Calculated properties

Q: What does HSE06 give for Al2NP (space group R3m)?
A: The E_form is -0.76 eV per atom.